Simulation summary

## cesium thallium fluoride (Cs$_3$TlF$_4$) (R3m, rhombohedral), +2% biaxial strain in the (0001) plane
r2SCAN results
remark: without LO-TO splitting
maximum zone-center phonon frequency (no LO-TO splitting): 216 cm^-1

## Li2S (Pnma)
r2SCAN results
remark: doubtful: two programs disagree under PBEsol
c-axis length: 7.223 angstrom
mean nearest-neighbor separation: 2.423 angstrom

## WAl intermetallic (P4/mmm, tetragonal)
r2SCAN results
softest optical mode frequency at q = 0 (negative if unstable): 198.7 cm^-1

## ordered Hg$_{0.25}$Cd$_{0.75}$Te (Pmm2, orthorhombic)
PBEsol results
volume per atom: 34.2 Å3/atom

## hafnium tin selenide (HfSnSe$_4$) (Cmmm, orthorhombic)
r2SCAN results
volume per atom: 26.7 Å3/atom

## MgNi$_2$In intermetallic (P4/mmm, tetragonal)
PET-OMat-S (machine-learned potential) results
bulk modulus B$_0$: 107 GPa

## SrLaNi4 (F-43m)
LDA results
formation enthalpy: -0.20 eV atom⁻¹

## In2GaP2As (I-4m2)
WC results
calculated E$_g$: 0.26 eV

## InAl$_5$As$_3$Sb$_3$ (P3m1, trigonal), -0.5% biaxial strain in the (11-20) plane
PET-OMAD-S (machine-learned potential) results
softest optical mode frequency at q = 0 (negative if unstable): 31.17 cm^-1

## tetragonal CsN3 (I4/mcm)
r2SCAN results
volume per atom: 21.8 Å3/atom

## GeSi11C2 (R3m)
SevenNet-0 (machine-learned potential) results
softest optical mode frequency at q = 0 (negative if unstable): 52.26 cm^-1

## rhombohedral RbLi2YCl6 (R-3), external pressure of 6 GPa
PBEsol results
softest optical mode frequency at q = 0 (negative if unstable): 51.33 cm^-1
direction-averaged optical dielectric constant: 2.982
n$_{avg}$ (long-wavelength limit, mean over directions): 1.727
n$_e$ − n$_o$: -0.092

## HgMgZnS2Se (Pm)
vdW-DF3-opt1 results
ΔH$_{mix}$ relative to HgZn$_2$S$_2$Se (R3m) and HgMg$_2$S$_2$Se (R3m): 6.468 meV atom⁻¹

## zirconium hafnium aluminum carbide (ZrHfAlC) (P$\bar{3}$m1, trigonal)
MACE-MPA-0 (machine-learned potential) results
Hill shear modulus: 86.55 GPa
isotropic Young's modulus in the Voigt–Reuss–Hill (VRH) scheme: 214.4 GPa
elastic stiffness coefficient c$_{11}$: 244.5 GPa
elastic stiffness coefficient c$_{12}$: 79.23 GPa
elastic stiffness coefficient c$_{13}$: 79.70 GPa
elastic stiffness coefficient c$_{33}$: 264.6 GPa

## SrHfNiAs2 (I-4m2)
vdW-DF-cx results
volume per atom: 21.1 Å3/atom

## Al$_6$GaP$_4$As$_3$ (R3m, rhombohedral)
GFN1-xTB (tight binding) results
volume per atom: 21.7 Å3/atom

## CoSn2 (I4/mcm), +3% uniaxial strain along [110]
r2SCAN results
remark: without LO-TO splitting
maximum zone-center phonon frequency (no LO-TO splitting): 222 cm^-1

## ordered Ta$_{0.5}$Nb$_{0.5}$Co$_3$Al$_2$ (I4/mmm, tetragonal), -2.25% biaxial strain in the (001) plane
LDA results
DOS within ~0.4 eV of E$_F$: 0.572 states/eV per atom

## barium hafnium palladium oxide (Ba$_2$HfPdO$_6$) (Fm$\bar{3}$m, cubic)
PET-OMAD-S (machine-learned potential) results
Hill shear modulus: 96.46 GPa
isotropic Young's modulus in the Voigt–Reuss–Hill (VRH) scheme: 241.3 GPa
elastic stiffness coefficient c$_{11}$: 312.8 GPa
elastic stiffness coefficient c$_{12}$: 85.66 GPa
elastic stiffness coefficient c$_{44}$: 86.48 GPa
Poisson's ratio (Hill): 0.251

## BaAuSn intermetallic (P6$_3$/mmc, hexagonal), +1.5% biaxial strain in the (11-20) plane
r2SCAN+SOC results
volume per atom: 32.4 Å3/atom

## GaGeO$_3$ (P$\bar{3}$1m, trigonal)
MVS results
conduction-band effective mass: 0.32 m_e

## CaAgSeCl (R-3m)
rVV10 results
softest optical mode frequency at q = 0 (negative if unstable): 49.89 cm^-1

## LaLu2Ga2 (I4/mmm)
PBEsol results
DOS within ~0.2 eV of E$_F$: 0.685 states/eV per atom
Hill shear modulus: 34.16 GPa
isotropic Young's modulus in the Voigt–Reuss–Hill (VRH) scheme: 86.63 GPa
elastic stiffness coefficient c$_{11}$: 86.27 GPa
elastic stiffness coefficient c$_{12}$: 52.48 GPa
elastic stiffness coefficient c$_{13}$: 39.72 GPa

## InGaAlAs3 (Imm2), on the lattice of InGaAlP3
HSE06 results
calculated E$_g$: 1.85 eV